First-principles data

## HgGaAsS in Pmn21
r²SCAN+rVV10 results
calculated minimum direct energy gap: 0.54 eV